First-principles data

hybrid DFT (HSE06) gives Ca on Al's site next to a vacancy of N in wurtzite AlN (P63mc) (in its lowest form at each charge) (remark: not checked against measurements) a ΔE$_f$ (q = 0) at a hydrostatic volume change ΔV/V$_0$ = -1.5% of 170 meV, a ΔE$_f$ (q = 0) at a hydrostatic volume change ΔV/V$_0$ = +1.5% of -176 meV, a formation energy at -2% (001) biaxial strain relative to the unstrained crystal, q = 0 of 409 meV, a formation energy at +2% (001) biaxial strain relative to the unstrained crystal, q = 0 of -477 meV, an E$_{form}$(ε = -1%) − E$_{form}$(ε = 0), uniaxial σ ∥ [100], q = 0, lowest-energy orientation of 42 meV and an E$_{form}$(ε = +1%) − E$_{form}$(ε = 0), uniaxial σ ∥ [100], q = 0, lowest-energy orientation of -98 meV.